[PBEsol on rescaled r²SCAN geometries] RhSi in Pnma, #62, I at an interstitial site (I_i), I takes a site of Si and pushes that atom out, under 1 bar each of HI and H2, if no compound forms (remark: not checked against measurements; the lowest interstitial has a host atom off its site, which may take a high barrier to reach; the small cell strains the interstitial, raising its energy): log₁₀ solubility of I (I/host atomic ratio) at 100 °C = -85.9, log₁₀ solubility of I (I/host atomic ratio) at 400 °C = -50.0, log₁₀ solubility of I (I/host atomic ratio) at 800 °C = -33.2
[PBEsol on HSE06 geometries] monoclinic ZrO2, Ti–F complex (Ti_Zr–F_i), charge -2, spin 1/2, about C1 symmetry, nucleus: Zr with 7 O at 2.03 to 2.33 Å, 3.74 Å from the atom with the most spin (remark: hardly checked against measurements for such a metal; the isotropic part is numerically unsure by about 3 MHz; the isotropic part lacks core polarization): ⁹¹Zr Fermi contact term A_iso = -6.00 MHz
[PBEsol on HSE06 geometries] HfZrO4 in Pc, #7, C–W complex (C_O–W_Hf), polar orthorhombic phase, Hf and Zr in alternate (001) planes, charge -1, spin 1/2, on the O site with 1 Hf and 2 Zr at a mean 2.11 Å, about C1 symmetry, nucleus: O with 1 Hf at 2.04 Å, 1 W at 2.09 Å and 1 Zr at 2.11 Å, 2.09 Å from the atom with the most spin: ¹⁷O isotropic hyperfine coupling constant = -1.41 MHz, anisotropic ¹⁷O hyperfine coupling constant b (A∥ = a + 2b) = -5.10 MHz, eQV_zz/h at the ¹⁷O nucleus = -2.24 MHz, spin-up minus spin-down electron count in the atom's Voronoi cell = 0.054 electrons
[DD-r²SCAN] zinc-blende GaAs in F-43m, #216, S–vacancy complex (S_As–Vac_Ga), net spin 2 μB at charge 0 and 1 μB at charge -1 (remark: the spin is unsure; from an extrapolated curve; such values missed their lab check): ΔE_rel at q = 0, initial geometry q = -1 = 0.12 eV, HR factor, q = 0, starting at the q = -1 geometry = 10
[RPBE on rescaled rev-vdW-DF2 geometries] inward migration of boron at the Al/Ru-terminated (110) surface of RuAl, 1.3 B atoms/nm², from its most stable site up to 2.15 Å deep to that 2.15 to 4.3 Å deep (remark: not checked against measurements): overall activation energy (no ZPE) = 1.35 eV
[HSE06-D3(BJ) on r²SCAN+rVV10 geometries] antiparallel bilayer of CdI2-type ZnBr2 on SnSe2 midway between AbC AcB and AbC BaC stacking, sites lettered from the bottom, anions in capitals, strained to a common lattice (remark: not checked against measurements; sensitive to the layer spacing, which this method didn't relax): relative energy ΔE (reference: AbC AcB stacking) = 18.16 meV per unit cell
[hybrid DFT (HSE06)] α-Al2O3, Ca–Si complex (Ca_Al–Si_Al), charge -1, spin 1/2, about C1 symmetry, nucleus: O with 3 Al at 1.79 to 1.93 Å, 2.29 Å from the atom with the most spin (remark: this charge is never the stable one): ¹⁷O isotropic hyperfine coupling constant = -127 MHz, anisotropic ¹⁷O hyperfine coupling constant b (A∥ = a + 2b) = -15.4 MHz, eQV_zz/h at the ¹⁷O nucleus = 2.51 MHz, quadrupolar asymmetry parameter ηQ = 0.83, spin-up minus spin-down electron count in the atom's Voronoi cell = 0.109 electrons, s-orbital spin population in the atom's PAW sphere = 0.014 electrons
[harmonic transition-state theory on r²SCAN+rVV10//rev-vdW-DF2] reaction Mo((CH3)3CN)2Cl2* + H* → Mo((CH3)3CN)2Cl* + HCl* on Mo(110) precovered with 11.4 H per nm², 1.75 nm² cell (remark: the same calculation in rev-vdW-DF2 missed its lab check on clean surfaces' barriers; only an estimate, as no saddle converged; may be too fast, as any rise to the separated fragments isn't counted): base-10 logarithm of the per-site forward rate constant in s⁻¹ at 200 °C and unit coverages = -17.4, base-10 logarithm of the per-site forward rate constant in s⁻¹ at 300 °C and unit coverages = -11.7, base-10 logarithm of the per-site forward rate constant in s⁻¹ at 400 °C and unit coverages = -7.8
[RPBE] near-interface O vacancy in HfO2/Si(001), 2.7 Å into the amorphous HfO2 from interface 1, the upper (001) face of Si against HfO2, total charge 0, reaction: the O vacancy + H2 → 2 H on its cations (remark: one path at one site in one model; the H2 is bound to the site; not checked against measurements): ΔEFS vs. neutral site + H2(g) = -1.00 eV
[PBEsol at r²SCAN's lattice] C-type Y2O3, Al–Ge complex (Al_Y–Ge_Y), charge +1, C1 symmetry: mean Al–O distance (defect Al to 2 O neighbours) = 1.867 Å
[DFT (r2SCAN)] amorphous In-Zn oxide (In:Zn = 1:5), O atom (bonded to 3 In and 1 Zn; 3.18 Å from the defect) at an O vacancy (charge +2; the missing O was bonded to 1 In and 3 Zn; nearest metals Zn at 2.0 Å, Zn at 2.2 Å, Zn at 2.5 Å, In at 2.6 Å and In at 3.3 Å) (remark: such values missed their lab check; a learned potential made the glass): ¹⁷O NMR quadrupolar coupling parameter C_Q = 3.12 MHz, ηQ = 0.59
[r²SCAN+rVV10] amorphous HfO2 with 6.7 OH per nm², N atom (bonded to 2 C and Al) of intact adsorbed Al(NMe2)3, coverage 0.84 per nm² (remark: one small patch, and a learned potential made the glass; at best metastable, as a reacted form is lower): d_N-C = 1.44 Å, d_N-Al = 1.81 Å, height along the surface normal, measured from the adsorbate-free slab's topmost heavy atom = 2.2 Å
[rev-vdW-DF2] CNH adsorbed on Al-terminated Ni2Al3(10-11): minimum adsorbate–surface C–Al distance = 1.94 Å, minimum adsorbate–surface N–Al distance = 1.94 Å, intra-adsorbate C–N bond length = 1.48 Å, intra-adsorbate N–H bond length = 1.02 Å
[rev-vdW-DF2] reaction Ir(MeCp)(cod)* + O* → Ir(cyclo[CH2CH2CHCHCH2CHCHCH])(MeCp)* + OH* on Ir(100), cod: 1,5-cyclooctadiene (remark: this method puts whole depositions too far uphill; an adsorbate's ring lies on the surface, and has nearly left its metal; close to its periodic image, so may depend on the cell's size): ΔE of reaction with adsorbates at infinite separation = -3.41 eV
[DFT (r2SCAN)] Cu substituting for W at the coincidence interface of tetragonal WSi2(110) with Ta-terminated WC-type TaN(0001), most stable site, one solute atom per 0.71 nm², matched at 4:9 surface cells, rotated by 0.2°, TaN strained by 3.1% and 2.3% (remark: an idealized interface, with no sites tried inside the TaN): nearest Si neighbour distance from the Cu solute = 2.31 Å, nearest Ta neighbour distance from the Cu solute = 2.66 Å, nearest W neighbour distance from the Cu solute = 2.91 Å, QTAIM charge of the Cu solute = -0.49 e, local magnetic moment of the Cu solute from Hirshfeld analysis = 0.00 μB, Voronoi cell volume of the Cu solute = 13.3 Å³
[DD-PBE0 on HSE06 geometries] ZB InP, Sn–vacancy complex (Sn_In–Vac_P), charge +1, spin 1/2, about Cs symmetry, nucleus: In with 4 P at 2.55 to 2.57 Å, 7.27 Å from the atom with the most spin, mean of 2 alike (remark: this charge is never the stable one; the isotropic part lacks core polarization): isotropic hyperfine coupling constant a_iso for ¹¹⁵In = 89.0 MHz, axial hyperfine parameter b for indium-115 (with A∥ = a + 2b) = 4.55 MHz
[DFT (r2SCAN)] B-for-Ta substitution in amorphous Ta50N32O18, mean over sites (remark: not checked against measurements; a learned potential made the glass): substitutional formation energy referenced to bulk B and bulk Ta = 1.26 eV
[TASK] interstitial H near the interface of Si2N2O on Si(001), 2.7 Å into the Si from interface 1, bonded to 1 N at charge +1, bonded to 1 Si at charge -1 (remark: one site in one model; a metastable level in HSE06; its depth differs with its charge; the same calculation in HSE06 missed its lab check): defect level (+1/0) above EV of silicon = 0.94 eV
[hybrid DFT (HSE06)] wurtzite GaN, Fe–P complex (Fe_Ga–P_N), charge -1, spin 2, about Cs symmetry, nucleus: Ga with 4 N at 1.95 Å, 4.74 Å from the atom with the most spin (remark: the isotropic part lacks core polarization): gallium-69 contact hyperfine constant = 11.0 MHz, Ga-69 dipolar hyperfine constant A_dip (A∥ = A_iso + 2A_dip) = 0.81 MHz
[r²SCAN+rVV10] layered hexagonal (held flat) GaN with Li on 4.17% of the cation sites and Hf on 8.33% of the cation sites, stress-free, one quasi-random Ga42Hf4Li2N48 cell: effective coordination number of nitrogen = 3.7, average length of bonds to N = 1.965 Å
[DFT (r2SCAN)] a-GaZnO (Ga:Zn = 1:2), Zn atom (bonded to 5 O; to 4 O without the defect; 2.44 Å from the defect) at interstitial H (charge -1; as a hydroxyl; nearest metals Zn at 2.2 Å, Zn at 2.4 Å, Zn at 2.5 Å, Zn at 2.6 Å and Zn at 2.7 Å) (remark: such values missed their lab check; a learned potential made the glass; metals trap two of the electrons, and in HSE06 such forms are almost never as stable as charge +1; includes a lasting rearrangement of the glass): electric quadrupole interaction constant C_Q(⁶⁷Zn) = 11.1 MHz, ηQ = 0.89
[r²SCAN+rVV10] α-cristobalite SiO2(101) with 4.9 single silanols per nm², band of the bend of OH bonded to Si (mixed with the Si-O stretch of OH bonded to Si; motion of the slab's own bonds; the higher in wavenumber of 2 such; 4 modes per cell) at the reacting site before the step O-SiMe3* + AlCl3 → O-AlCl2* + SiMe3Cl (earlier: SiMe3(NMe2) binds at O-H and loses NMe2 as HNMe2), 1.6 nm² cell (remark: such values missed their lab check in r2SCAN+rVV10): ω_harm (lowest mode of the band) = 964 cm⁻¹, harmonic frequency ω of the band's highest-frequency mode = 985 cm⁻¹
[LAK on r²SCAN geometries] a-GaZnO (Ga:Zn = 2:1), O atom (bonded to 1 Ga and 2 Zn; 3.98 Å from the defect) at an O vacancy holding two H (charge +2; as one H on metal and a hydroxyl; the missing O was bonded to 2 Ga and 2 Zn; nearest metals Ga at 1.9 Å, Zn at 1.9 Å, Ga at 2.4 Å, Zn at 2.5 Å and Zn at 3.3 Å) (remark: such values missed their lab check; a learned potential made the glass): ¹⁷O NMR quadrupolar coupling parameter C_Q = -3.09 MHz
[DFT (r2SCAN)] a-InZnO (In:Zn = 5:1), O atom (bonded to 3 In; to 4 In without the defect; 2.83 Å from the defect) at an O vacancy with one H 2.8 Å away (charge -1; as H on metal; the missing O was bonded to 2 In and 1 Zn; the metals nearest to the vacant site are In at 1.8 Å, Zn at 1.9 Å, In at 2.5 Å, Zn at 2.7 Å and In at 3.6 Å) (remark: such values missed their lab check; a learned potential made the glass; it may ionize in a larger cell; metals trap two of the electrons, and in HSE06 such forms are almost never as stable as charge +1): ¹⁷O NMR quadrupolar coupling parameter C_Q = 3.45 MHz, ηQ = 0.60